Computed values

formula & symmetry & case & functional & surface energy γ [J/m^2] \\
\hline
LiAuSn$_2$ (10$\bar{1}$0) surface & No. 164 & slab thickness = 3.8 Å & GGA-PBEsol & 0.6 \\